First-principles data

Bi₄AsO₄Br (C2/m), biaxially strained by -1% in the (001) plane; DFT-PBE; a: 12.80 Å; b-axis lattice constant: 3.893 Å; cell length c: 8.202 Å; crystal density: 8.835 g/cm3; mean NN distance: 2.438 Å; shortest Bi nearest-neighbour distance: 2.231 Å